DFT results

YRu4B4 in P42/n | PBE | formation energy per atom -0.5 eV/atom